Computed values

formula & symmetry & theory & bulk modulus [GPa] \\
\hline
PtSbTe & Pmn2_1, no. 31 & MACE-MPA-0 (machine-learned potential) & 86 \\